DFT results

formula  space group  case  theory  remark  E_form [eV]
TiHfTaSe6  P1  neutral missing Ta atom, 36-atom cell, from the pure elements  rVV10  -  2.8
beta-KP2SbSe6  P21  neutral missing Se atom (site 3 of 6), 40-atom cell, from the pure elements  hybrid DFT (HSE06)  -  1.0
Ba5LaO6  C2/m  neutral missing O atom (site 2 of 2), 36-atom cell, from the pure elements  DFT (PBEsol)  -  6.3
delafossite YbAgO2  -  neutral missing Yb atom, 28-atom cell, from the pure elements  r2SCAN+D3(BJ)  doubtful: it includes the strain energy of another functional's geometry  11.1